DFT results

[PET-OMat, by classical dynamics] Ba4Mn2Nb2O11 (I4/mmm), element: O, temperature: 1200, vacancies: 0 (remark: an upper limit): log10 D*(O) at 1200 K (value or upper limit, perfect crystal, universal-potential MD) = -6.90 cm²/s, universal-MLIP MD log₁₀(σ) for O ion conduction in the defect-free lattice at T = 1200 K (value or upper bound) = -1.64 S/cm
[r2SCAN] ThP7 (P212121): mean atomic volume = 19.0 A^3/atom
[optB86b-vdW] O2H5Br (Pm): mean atomic volume = 11.7 A^3/atom
[r2SCAN+rVV10] K2Ra2V3F12 (P3m1) (remark: the magnetic order is undecided): net magnetization = 0.16 μB per atom
[r2SCAN+rVV10] Ti2SBr4 (Cm): maximum local moment m_max = 0.80 μ_B, magnetization = 0.00 T, energy change from FM to the most stable non-FM ordering = -1 meV per magnetic atom
[r2SCAN+rVV10] Th3U2Pd2Pt13 (C2/m) (remark: the magnetic order is undecided): net magnetization = 0.24 μB per atom
[PBE] LiCu3O2 (Ibam): computed min. direct gap = 0.86 eV
[r2SCAN] Ca3Cd4Si2 (Cm): mean atomic volume = 23.6 A^3/atom